First-principles data

InGa3N4 (Pmm2, #25), neutral V_N (next to 2 Ga and 2 In), 32-atom simulation cell, with respect to the elemental phases; optB88-vdW (remark: doubtful: it includes the strain energy of another functional's geometry); formation energy E_f: 2.4 eV
TaMn2Si (Fm-3m, #225), neutral V_Si, 32-atom simulation cell, with respect to the elemental phases; MACE-MPA-0 (machine-learned potential); formation energy E_f: 5.0 eV